## oxygen vacancy near the a-ZrO2/a-SiO2 interface, a-ZrO2 side, 0.3 Å from interface 1, local coordination 1 Si + 1 Zr
HSE06 results
remark: one site in one model
net spin moment, q = 0: 0.00 μ_B
shortest distance between neighboring atoms across the vacancy, Si-Zr, charge state 0: 2.88 Å